crystal & symmetry & system & functional & remark & result \\
\hline
CaV$_{2}$O$_{6}$ & C2/m, no. 12 & (2 0 $\bar{1}$)-oriented surface & the study of adsorption in HSE06+D4 (starting from r2SCAN's structures) & - & OH adsorption energy (HSE06+D4) 2.25 eV \\
Na$_{3}$BN$_{2}$ & P2$_{1}$/c, no. 14 & neutral point defect Va$_\text{N}$ & r2SCAN & - & vacancy-induced change in total magnetic moment 0.00 Bohr magnetons \\
fcc Pt & - & (1 0 0)-oriented surface, slab: large & r2SCAN & - & hydrogen adsorption energy calculated with the r²SCAN functional -0.75 eV \\
C-type Dy$_{2}$O$_{3}$ & - & - & an optimally tuned hybrid (PBE-based) & 4f levels left out & computed E$_{g}$^dir − E$_{g}$ (optimally tuned hybrid) 0.02 eV; tuned short-range exact-exchange mixing parameter 27.0 %; spread of the Wannier function used for tuning 1.24 Å² \\
Ta$_{6}$C$_{5}$ & C2/m, no. 12 & - & r2SCAN & - & computed bandgap energy 0.00 eV \\
Lu$_{31}$GaO$_{32}$(O$_{2}$)$_{16}$ & Cm, no. 8 & - & r2SCAN & - & heat of formation -3.14 eV atom⁻¹ \\
Ti$_{2}$VO$_{4}$ & Imma, no. 74 & - & r2SCAN+U & - & computed bandgap energy 0.47 eV \\
Ca3Al2TiSi3O13F2 & P-1 & - & r2SCAN & - & ρ 3.47 g/cm^3; decomposition energy (negative if stable) 4 meV/atom; cohesive energy of the solid 6.35 eV atom⁻¹ \\